Computed values

Formula  Space group  System  Method  Remark  WF [eV]
HfNb2P  Cmcm  (010) surface, 14.7 Å film  r2SCAN+SOC  -  3.77
CaLa2Zn  Immm  (001) surface, 18.4 Å film  vdW-DF-cx  -  2.68
ZrTe3  -  neutral Te vacancy (next to 4 Zr) in a sheet, 32-atom cell  DFT (r2SCAN)  doubtful  4.96
RuTlOCl4  C2/m  sheet, 1 layer  r2SCAN+rVV10  doubtful  6.81
ScNi2Al2  P4/nmm  (100) surface, 3.8 Å film  DFT (r2SCAN)  -  4.00
Hf2As  P-62m  (10-10) surface, 18.7 Å film  HSE12  -  3.97
Mo5Sc(100)  No. 65  film 11.1 angstroms in thickness  DFT (LDA)  -  4.23
VTi3C2Sb2(11-20)  No. 156  film 4.8 angstroms in thickness  r2SCAN+SOC  -  4.14
Au4Nb(101)  No. 87  film 10.5 angstroms in thickness  DFT (PBEsol)  -  5.24
Pd2ScMg2(10-11)  No. 164  film 12.7 angstroms in thickness  rev-vdW-DF2  -  3.62
Ni4Pt5(110)  No. 139  film 22.7 angstroms in thickness  DFT (PBEsol)  -  5.52
Pt6Rh2Ru(010)  No. 12  film 5.8 angstroms in thickness  r2SCAN+SOC  -  5.41